An ordered monolayer of the thiol C11H22S (R-SH → RS* + ½ H2, R = undec-10-enyl) on bare Ru(0001) substrate (3.97 molecules per nm², 1 per cell) was studied in r2SCAN+rVV10 on rev-vdW-DF2 geometries (remark: this kind of calculation missed its lab check; such changes were mostly too negative), where its work-function modification Δϕ due to the coating equals -2.03 eV.
ZrO2 (polar orthorhombic Pca2₁) doped with Ga on 6.25% of the cation sublattice and charge-balanced by vacancies on 1.56% of O sites ((001) film at +3% biaxial strain, one quasi-random Zr30Ga2O63 cell, single domain, axis 1 the long one and 3 along the polarization as counted from fluorite) was studied in GGA-PBEsol (remark: not checked against measurements; the polar phase is strongly distorted), where its elastic modulus C11 equals 164 GPa, its elastic modulus C22 equals 309 GPa, its elastic modulus C33 equals 319 GPa, its elastic modulus C23 equals 104 GPa, its elastic modulus C13 equals 61 GPa and its elastic modulus C12 equals 33 GPa.
Within r2SCAN+rVV10 on r2SCAN geometries, brittle cleavage parallel to the (100) crystallographic plane of hafnium(III) nitride (Fm-3m, cubic) (cut between atomic planes 2.26 Å apart, with Hf and N outermost on both sides) (remark: not checked against measurements) is found to have a relaxed cleavage energy (sum over both faces, 1×1 cell) of 4.01 J/m2, an ideal work of separation W_sep to create two unrelaxed surfaces of 4.46 J/m2 and a peak cohesive stress in unrelaxed cleavage, approximated by the stress at r2SCAN's peak-stress opening of 34.9 GPa.
SiClF3* → SiF3* + Cl* on the Si-terminated TaSi2(10-12) surface was studied in RPBE//rev-vdW-DF2, where its transition-state energy referenced to the vapour-phase reactant equals 0.86 eV.
gaseous RuH(C6H6)Cl was studied in ωB97X-D3(BJ), where its magnitude of the dipole moment equals 6.32 D.
Within r2SCAN+rVV10, monoclinic (P21/c) Hf0.5Zr0.5O2 with uncompensated vacancies on 6.25% of the O sites (stress-free, one quasi-random Hf16Zr16O60 cell) (remark: not checked against measurements) is found to have a Hill-averaged bulk modulus of 162 GPa and a G_VRH of 94 GPa.
Within r²SCAN, an O atom (bonded to 2 In, 1 Ga and 1 Zn; to 2 In and 1 Ga without the defect; 3.92 Å from the defect) at interstitial H (charge -1; as a hydroxyl; nearest metals Zn at 2.3 Å, Zn at 2.6 Å, Zn at 2.6 Å, In at 2.7 Å and Zn at 2.9 Å) in amorphous InGaZnO4 (cooled at 3 K/ps) (remark: such values missed their lab check; a learned potential made the glass; metals trap two of the electrons, and in HSE06 such forms are almost never as stable as charge +1; includes a lasting rearrangement of the glass) is found to have a NQCC C_Q for ¹⁷O of 2.91 MHz and a quadrupole asymmetry parameter η of 0.18.
Within r²SCAN, an In atom (bonded to 6 O; 3.02 Å from the defect) at interstitial H (charge +1; as a hydroxyl; nearest metals In at 2.5 Å, In at 2.6 Å, In at 2.7 Å, In at 2.7 Å and In at 3.0 Å) in amorphous In-Ga-Zn-O (In:Ga:Zn = 5:1:3) (remark: such values missed their lab check, which had only other elements; a learned potential made the glass) is found to have a quadrupole coupling constant C_Q of ¹¹⁵In of 118 MHz and a quadrupole asymmetry parameter η of 0.78.
a shorted capacitor of wurtzite Al0.67Sc0.33N (0001) between Al(111) electrodes (8 cation planes thick, ordered alloy with zigzag chains of the rarer cation, fcc Al strained to fit the film, abrupt single-domain model, with 1/3 N removed for each outermost cation at its top interface, polarized away from the top interface) was studied in TASK on r2SCAN+rVV10 geometries (remark: not checked against measurements; an electrode reconstructed in the reference capacitor), where its electron barrier shift ΔΦ_e at the upper interface (nonstoichiometric minus stoichiometric) equals -0.18 eV.
A free-standing (100) slab, 1.21 nm thick, of cobalt metal (Fm-3m, cubic) (7 atomic layers, 300 K, current along [001]) was studied in RPBE on rescaled PBEsol geometries (remark: not checked against measurements), where its Sharvin conductance per unit width with E_F shifted by -0.2 eV equals 22.3 G₀/nm, its Sharvin conductance per unit width with E_F shifted by -0.1 eV equals 22.3 G₀/nm, its Sharvin conductance per unit width with E_F shifted by +0.1 eV equals 22.2 G₀/nm and its Sharvin conductance per unit width with E_F shifted by +0.2 eV equals 22.7 G₀/nm.
Within B3LYP-D4/C-PCM with no outer waters, aqueous [Ni(C4H3O6)(H2O)3]⁻ (octahedral, triplet, ligand bound by 1 alcohol O and 2 carboxyl O, protonated at alcohol O; ligand, in any protonation state: L-tartrate) is found to have a distance from the most positive H to its bonded O atom of 0.971 Å, a zero-point vibrational energy of 403.0 kJ mol⁻¹ and a Ni coordination number of 6.
Ru solute at the Σ9(221)[1-10] STGB in fcc Cu (substituting for Cu 2.2 Å from the boundary plane, one solute atom per 0.77 nm²) was studied in r²SCAN (remark: this method missed its lab check), where its E_seg relative to a substitutional site in bulk Cu (negative if bound) equals 0.09 eV.
Within r2SCAN with HSE06 band edges, Co_Ti in tetragonal barium metatitanate (remark: the perfect host is probably unstable at 0 K; less sure for a partly filled d or f shell; a charge may not be stable; the host's gap is unsure; this method missed its lab check) is found to have a (1+/0) charge transition level above the VBM of 0.96 eV, a (1+/0) charge transition level below the CBM of 2.34 eV, a (0/1-) charge transition level above the VBM of 1.01 eV, a (0/1-) charge transition level below the CBM of 2.30 eV, a (2-/3-) charge transition level above the VBM of 3.06 eV and a (2-/3-) charge transition level below the CBM of 0.25 eV.
Within transition-state theory on r2SCAN+rVV10, the reaction N2(g) → N2* (addition to dangling bonds; one N atom bonds to each site) at two neighbouring top atoms (bare Si and bare Si) on otherwise H-covered 4H-SiC(0001) (0.98 nm² cell) (remark: this method missed its lab check on barriers; a spin crossing wasn't calculated; its electronic state is in doubt) is found to have a log10 of the reaction rate per free site in s⁻¹ from the gas at 1 Torr and 1100 °C of 3.5, a log10 of the reaction rate per free site in s⁻¹ from the gas at 1 Torr and 1350 °C of 3.6 and a log10 of the reaction rate per free site in s⁻¹ from the gas at 1 Torr and 1600 °C of 3.7.
Ti_Ga in zinc-blende gallium monoarsenide (net spin 1 μB at charge 0 and 2 μB at charge -1) was studied in HISS (remark: such barriers missed their lab check, and real ones can be far lower), where its ΔE_b for electron capture, q = 0 (classical, from potential energy curves along the configuration coordinate) equals 0.47 eV and its Marcus-theory energy barrier to electron capture, initial charge 0 equals 0.42 eV.
Within LC-ωPBE-D3(BJ)/SMD//B3LYP-D4 with no outer waters, the aqueous equilibrium [Cu(H2O)4]⁺ + C6H5N3 ⇌ [Cu(C6H5N3)(H2O)2]⁺ + 2 H2O (ligand, in any protonation state: benzotriazole) (remark: the same calculation in ωB97M-V/SMD missed its lab check; the method's mean absolute error on like measurements is 8.8 log units) is found to have a log10 of the stability constant at 25 °C of 7.1.
the gas-phase dissociative ionization e⁻ + LaMeCl2 → LaCl2⁺ + CH3 + 2 e⁻ was studied in r2SCAN-D4//ωB97X-D3(BJ) (remark: not checked against measurements), where its reaction threshold energy from thermochemistry at 0 K equals 8.50 eV.
the gas-phase dissociative ionization e⁻ + SiH3(NCO) → SiH3⁺ + NCO + 2 e⁻ was studied in ωB97M-V//ωB97X-D3(BJ) (remark: not checked against measurements), where its reaction threshold energy from thermochemistry at 0 K equals 12.96 eV.
The reaction SiH2Cl2(g) → SiH2Cl* + Cl* (dissociative adsorption) at the two atoms of one dimer (bare Ge and bare Ge) on otherwise Cl-covered Ge(001)-2×1 (2.56 nm² cell) was studied in HSE06-D3(BJ)//r2SCAN+rVV10 (remark: r2SCAN+rVV10 missed its lab check on barriers), where its activation energy from the adsorbed state equals 0.64 eV, its transition-state energy relative to the separated reactants equals -0.20 eV, its energy barrier of the reverse step equals 1.38 eV and its overall activation energy, largest rise from any state to a later one equals 0.64 eV.
Within r2SCAN-D4//ωB97X-D3(BJ), the product complex of the gas-phase protolysis Cu(acac)2 + HCl → Cu(acac)Cl + Hacac (doublet; Hacac: acetylacetone (enol), acac: acetylacetonate) (remark: not checked against measurements) is found to have a ΔH_298 with respect to the isolated reactants of -35.3 kJ mol⁻¹.
Within r2SCAN-D4//ωB97X-D3(BJ), the gas-phase reaction WCl5 + SiH3NHSiH3 → W(N(SiH3)2)Cl4 + HCl (second reactant: a molecular model of an imide bridge; surface modeled: silicon nitride) (remark: not checked against measurements; strong spin-orbit coupling is left out) is found to have an enthalpy change of the reaction at 298 K of -8.1 kJ mol⁻¹.
Within rev-vdW-DF2, Hf-site Mo in free-standing 1T-HfSe2 single layer (remark: depends on the cell's size; not checked against measurements) is found to have a formation energy when neutral (from bcc Mo and hcp Hf) of 3.52 eV.
the HI/Mo(321) adsorption system was studied in r2SCAN+rVV10//rev-vdW-DF2 (remark: the same calculation in rev-vdW-DF2 missed its lab check on binding energies), where its free energy of adsorption with harmonic vibrational contributions at 200 °C and 10 Pa equals 0.02 eV, its free energy of adsorption with harmonic vibrational contributions at 300 °C and 10 Pa equals 0.24 eV and its free energy of adsorption with harmonic vibrational contributions at 400 °C and 10 Pa equals 0.46 eV.
Within RPBE-D3//r2SCAN+rVV10, BH3 on amorphous SiO2 with 4.1 OH/nm² (coverage 0.69 per nm², intact) (remark: the same calculation in r2SCAN+rVV10 missed its lab check; one small patch, and a learned potential made the glass; counts from the monomer, though the vapour can be largely dimers; the surface is metastable, as it has a lower form; at best metastable, as a reacted form is lower in r2SCAN+rVV10) is found to have an E_ads (negative for stable adsorption) of -0.84 eV.
Within PBE0-D3(BJ)//ωB97X-D3(BJ), the gas-phase ion-pair formation e⁻ + tBuOH → CH3C(CH2)(CH3)OH⁺ (rearranged) + H⁻ + e⁻ (parent molecule: tert-butanol) (remark: not checked against measurements) is found to have a reaction threshold energy from thermochemistry at 0 K of 9.40 eV.
A Zn atom (neighbours O at 1.88, 1.91 and 1.96 Å; nearest metal Zn at 2.99 Å; 2.03 Å from the defect) at an O vacancy (charge +1; the missing O was bonded to 1 Ga and 2 Zn; nearest metals Ga at 1.7 Å, Zn at 1.9 Å, Zn at 2.0 Å, Ga at 3.1 Å and Zn at 3.2 Å) in amorphous Ga-Zn oxide (Ga:Zn = 1:5) was studied in HSE06 on r2SCAN geometries (remark: not checked against measurements; a learned potential made the glass; the isotropic part lacks core polarization; this form is never the stable one in HSE06), where its ⁶⁷Zn Fermi contact coupling constant equals 14.5 MHz, its ⁶⁷Zn hyperfine principal value (smallest in magnitude) equals 8.9 MHz, its ⁶⁷Zn HFC tensor principal value of intermediate magnitude equals 11.2 MHz and its ⁶⁷Zn hyperfine principal value (largest in magnitude) equals 23.4 MHz.
Within rev-vdW-DF2, an ordered monolayer of the aminosilane C12H29NSi (O-H* + R-SiMe2(NMe2) → O-SiMe2R* + HNMe2, R = octyl) on OH-covered (0001) face of α-Al2O3 bearing 15.3 bridging OH groups per square nanometre (2.04 molecules per nm², 2 per cell) is found to have a number of gauche defects in the tails of 0 per cell, a number of adsorbate–surface bonds averaged over the molecules of 1 per molecule and a mean bond length between adsorbate Si and surface O of 1.69 Å.
the gas-phase dissociative electron attachment e⁻ + Zr(SiH3)(OMe)3 → Zr(SiH3)(OMe)2 + OCH3⁻ was studied in B2GP-PLYP-D3(BJ)//ωB97X-D3(BJ) (remark: not checked against measurements), where its reaction threshold energy from thermochemistry at 0 K equals 3.75 eV.
An O atom (neighbours In at 2.06 Å (which has 6 O), In at 2.08 Å (6 O), In at 2.11 Å (6 O)) in amorphous In-Ga-Zn oxide (In:Ga:Zn = 4:1:1) (defect-free, quenched sample 3, 1 eV broadening, energy scale calibrated to ZnO's measured peak) was studied in r2SCAN with half a core hole (remark: such values missed their lab check; a learned potential made the glass), where its O K-edge absorption onset at a cross section of 0.25 Mb equals 531.14 eV, its centre of gravity of the oxygen K-edge X-ray absorption spectrum over 528–548 eV equals 538.47 eV, its O K-edge XAS peak position (1st of 2 peaks) equals 533.3 eV and its O K-edge XAS peak position (peak 2 of 2) equals 539.5 eV.
an O vacancy near the SiO2/4H-SiC interface on the polar basal-plane faces (5.0 Å into the amorphous SiO2 from interface 1, the Si face, (0001), of 4H-SiC against SiO2, at a site bonded to 2 Si) was studied in r²SCAN (remark: one site in one model; the same calculation in HSE06 missed its lab check), where its Hubbard U of the defect level, U_eff, with q = +1 as the middle charge state equals -0.97 eV.
an adlayer of atomic H on Si-terminated C49-TiSi2(021) (axes a < c < b) (1.36 nm² cell) was studied in RPBE//rev-vdW-DF2 (remark: not checked against measurements; the surface itself rearranges), where its average formation energy per adsorbate at a coverage of 22.1 nm⁻², relative to gas-phase H2 equals 0.03 eV and its average formation energy per adsorbate at a coverage of 23.6 nm⁻², relative to gas-phase H2 equals 0.05 eV.
The etch step *WF4 + *F → WF5(g) (the W is an adatom, and takes F from the terrace) on W(110) with 0.9 F/nm² on the terrace (1.13 nm² cell) was studied in rev-vdW-DF2//r2SCAN+rVV10 (remark: not checked against measurements; the open-shell product is less sure), where its overall reaction energy to the desorbed products equals 4.40 eV, its reaction energy of the product desorption step equals 3.76 eV and its E_des (from the most stable adsorbed form found) equals 3.84 eV.